| Compound | Theory | Remark | Result |
|---|---|---|---|
| O vacancy in amorphous In–Hf–O with a cation ratio In:Hf of 5:1 | HSE06 (relaxed in HSE06) | a learned potential made the glass; probably too shallow; leaves out levels buried in the valence band; some of its traps are shallow in r2SCAN, and may ionise in a larger cell | std. dev. over sites of the occupied defect KS level, charge 0 0.37 eV |
| an O vacancy in amorphous Ga-Sn oxide (Ga:Sn = 1:1) | DD-PBE0 | a learned potential made the glass; leaves out levels buried in the valence band; some of its traps are shallow in r2SCAN, and may ionise in a larger cell | std. dev. over sites of the occupied defect KS level, charge 0 0.53 eV |
| interstitial H in amorphous Al-Sn-Zn-O with an Al:Sn:Zn atomic ratio of 1:2:4 | r2SCAN meta-GGA | a learned potential made the glass; not checked against measurements; leaves out levels buried in the valence band; some of its traps are shallow in r2SCAN, and may ionise in a larger cell | σ over sites of the occupied KS defect-level energy (q = -1, OH beside two trapped electrons) 0.41 eV |